First-principles data

Y3Sc (Imm2) / r²SCAN / λ_dip (reflectance) 720 nm / reflectivity at the bottom of the spectral dip 51 %
Na2S5Si2 (Cmcm) / r²SCAN / electron effective mass 1.20 m0